Calculations on a nearest-neighbor Fᵢ–F_{O} pair in monoclinic zirconium(IV) oxide (P2₁/c) (charge +1, spin 1/2, on the O site with 3 Zr at a mean 2.09 Å, about C1 symmetry, nucleus: Zr with 7 O at 2.06 to 2.32 Å and 1 F at 2.18 Å, 2.24 Å from the atom with the most spin) with r2SCAN on HSE06 geometries yield a CQ(⁹¹Zr) of -24.7 MHz and a Voronoi spin population of the atom of -0.005 electrons.